- corundum (aluminium oxide), C(Al)–Ge(Al) center, charge +1, spin 1/2, about C3 symmetry, nucleus: Al with 6 O at 1.88 to 1.96 Å, 2.75 Å from the atom with the most spin: HSE06 hybrid DFT (remark: the isotropic part lacks core polarization) smallest-magnitude principal value of the ²⁷Al hyperfine tensor -3.64 MHz, intermediate-magnitude principal component of A(²⁷Al) -8.38 MHz, largest-magnitude principal component of A(²⁷Al) -8.38 MHz
- wurtzite aluminum nitride (space group P6₃mc), K(Al) defect, charge -1, spin 1/2, about Cs symmetry, nucleus: Al with 4 N at 1.86 to 1.89 Å, 1.88 Å from the atom with the most spin, mean of 2 alike: HSE06 hybrid DFT (remark: the isotropic part lacks core polarization) smallest-magnitude principal value of the ²⁷Al hyperfine tensor -26.2 MHz, intermediate-magnitude principal component of A(²⁷Al) -28.1 MHz, largest-magnitude principal component of A(²⁷Al) -28.7 MHz